With RPBE//rev-vdW-DF2, we obtain for atomic H adsorbed on Al/Cu-terminated θ-CuAl2(101) (remark: the same calculation in rev-vdW-DF2 missed its lab check) a H2(g)-referenced formation energy of -0.17 eV.